DFT results

1. Zn in place of one Ru atom 1.3 Å below the Al-terminated RuAl(100) surface: BEEF-vdW on rescaled rev-vdW-DF2 geometries (remark: the same calculation in rev-vdW-DF2 missed its lab check on pure metals) substitution energy (Zn taken from solid Zn, Ru returned to solid Ru) 1.31 eV, segregation energy (from the like site 4.3 Å deep, negative if this site is favored) 0.85 eV
2. a-In–Ga–Zn–O with cation ratio In:Ga:Zn = 2:1:1, Ga atom (bonded to 5 O at 1.84 to 2.27 Å), defect-free, quenched sample 3: r2SCAN with semicore states (remark: such values missed their lab check; a learned potential made the glass) quadrupole coupling C_Q of ⁷¹Ga 13.1 MHz
3. ZrCu2Zn [Fm-3m, no. 225], r2SCAN structure: PBEsol mean Fermi velocity 5.80 ×10⁵ m/s
4. molybdenum monocarbide (MoC) [P-6m2, no. 187], vacancy-mediated ruthenium diffusion, on Mo's site, paired with a vacancy of Mo, rich limits set by the pure elements or spontaneous vacancies, ignoring other compounds: optB86b-vdW on r2SCAN geometries (remark: the same calculation in r2SCAN missed its lab check; diffusion in real samples may be far faster) activation energy of diffusion with equilibrium vacancies (Mo-rich) 9.19 eV, activation energy of diffusion with equilibrium vacancies (C-rich) 8.74 eV